Computed values

At the DFT (PBEsol) level, a nanosheet of HfSnS2Se2 shows an electron work function of 6.11 eV.